First-principles data

- amorphous InGaZnO$_4$ surface with 6.9 OH nm⁻², etch step HF(g) → F (on 1 Ga) + H (on 1 O) (HF splitting its H-F bond, starting over Ga and O), surface unit cell of 1.16 nm²: RPBE//r2SCAN+rVV10 (remark: not checked against measurements; one patch of a glass that a learned potential made; the surface is metastable, as it has a lower form) intrinsic barrier from the adsorbed state 0.47 eV, transition-state energy relative to the separated reactants -0.04 eV, reverse activation barrier, E$_a$,rev 0.27 eV
- OH-terminated amorphous SiO$_2$ (4.1 OH/nm²), reaction O-Si(SiCl3)Cl2* + H2O → O-Si(SiCl3)Cl(OH)* + HCl (co-reactant's ligand exchange; following O-H* + Si2Cl6 → O-Si(SiCl3)Cl2* + HCl; the grafted Si is bonded to one O of the surface; SiCl3 = trichlorosilyl), surface cell area 1.45 nm²: ωB97M-V//r2SCAN+rVV10 (remark: r2SCAN+rVV10 missed its lab check on barriers; a higher saddle may lie on the way; one patch of a glass that a learned potential made) forward reaction barrier from the adsorbed state 0.65 eV, transition-state energy relative to the separated reactants 0.17 eV, reverse barrier height with respect to the products in their adsorbed state 0.63 eV
- bare TiN(100), reaction Mo(PhEt)2 → Mo(PhEt)* + PhEt* (Mo(PhEt)2 = bis(ethylbenzene)molybdenum) at a full inhibitor layer of pyridine (bound by pyridine → C5H4N* + ½ H2; 4.5 per nm²), 1.78 nm² cell: r2SCAN+rVV10 (remark: not checked against measurements; from a constrained structure, not a true saddle; its electronic state is in doubt) transition-state energy relative to the adsorbed state 8.59 eV
- β-phase Si$_3$N$_4$(0001) covered by 6.0 OH and 6.0 NH per nm², reaction O-H* + HfCp2Cl2 → O-Hf(C5H5)Cl2* + CpH (HfCp2Cl2 = dichlorobis(cyclopentadienyl)hafnium), 1.50 nm² surface unit cell: HSE06-D3(BJ)//r2SCAN+rVV10 (remark: r2SCAN+rVV10 missed its lab check on barriers; the slab has a lower form) transition-state energy relative to the adsorbed state 1.71 eV, transition-state energy relative to the separated reactants 0.83 eV
- Rh(111) with a terrace F coverage of 9.1 nm⁻², etch step *RhF2 + *F → RhF3(g) (the Rh is an adatom, and takes F from the terrace), surface unit cell of 0.99 nm²: r2SCAN+rVV10 (remark: not checked against measurements; a higher saddle may lie on the way; r2SCAN+rVV10's magnetism here may be an artefact) activation energy barrier 0.12 eV, energy barrier of the back reaction from the adsorbed products 0.19 eV
- otherwise uncovered germanium (001) surface with 2×1 periodicity, reaction GeH2* → GeH* + H* (decomposition of an adsorbed fragment; the group's H moves to a surface Ge atom that is two bonds from its site) bridging the two atoms of one dimer (Ge and Ge), surface cell area 2.56 nm²: rev-vdW-DF2//r2SCAN+rVV10 (remark: r2SCAN+rVV10 missed its lab check on barriers) barrier height 0.77 eV, barrier for the reverse reaction 1.00 eV
- Cl-passivated Si(001)-(2×1), reaction H(g) + Cl* → HCl(g) (abstraction by a radical) at a surface Ge atom next to Si, surface cell area 2.36 nm²: r2SCAN+rVV10 (remark: this method missed its lab check on barriers) forward reaction barrier from the adsorbed state 0.07 eV, transition-state energy relative to the separated reactants 0.00 eV, reverse barrier height with respect to the products in their adsorbed state 1.02 eV, overall energy barrier including desorption (largest rise from any state to a later one) 0.13 eV
- Si(111) with one H on each top Si atom, etch step (*Si)3SiH + HF(g) + H2O(g) → (*Si)3SiF + H2(g) + H2O(g) (HF replacing H, with H2O as the proton's relay), surface unit cell of 1.15 nm²: HSE06-D3(BJ)//r2SCAN+rVV10 (remark: r2SCAN+rVV10 missed its lab check on barriers) intrinsic barrier from the adsorbed state 1.30 eV, transition-state energy relative to the separated reactants 0.67 eV, energy barrier of the back reaction from the adsorbed products 1.79 eV
- W(110) with a terrace Br coverage of 3.5 nm⁻², etch step *WBr2 + *Br → WBr3(g) (the W is an adatom, and takes Br from the terrace), surface unit cell of 1.13 nm²: RPBE//r2SCAN+rVV10 (remark: not checked against measurements) activation energy barrier 0.96 eV, energy barrier of the back reaction from the adsorbed products 0.39 eV
- clean, fully strained Si$_{0.75}$Ge$_{0.25}$(001)-2×1, lattice-matched in plane to Si (strain −1.0%), reaction SiH3CH3(g) → SiH2CH3* + H* (dissociative adsorption) at the two atoms of one dimer (bare Ge and bare Ge), surface cell area 2.36 nm²: r2SCAN+rVV10 (remark: this method missed its lab check on barriers; one random arrangement of the alloy) forward reaction barrier from the adsorbed state 0.63 eV, transition-state energy relative to the separated reactants 0.08 eV, barrier for the reverse reaction 1.76 eV, max(E$_j$ − E$_i$) over all states i and later states j of the reaction path 0.63 eV
- clean Mo(110), reaction C2F3O* → CF3* + CO* at a full inhibitor layer of CF3COOH (bound by CF3COOH → C2OF3* + O* + ½ H2; 3.9 per nm²), 1.54 nm² surface unit cell: optB88-vdW//r2SCAN+rVV10 (remark: r2SCAN+rVV10 missed its lab check on layers' densities and losses) activation energy E$_a$ 1.79 eV
- clean Cu(111), reaction EtOH → C2H5O* + H* (by C-H scission; EtOH = ethanol), 0.88 nm² surface unit cell: r2SCAN+rVV10 (remark: this method missed its lab check on barriers) transition-state energy relative to the adsorbed state 1.34 eV, transition-state energy relative to the separated reactants 0.69 eV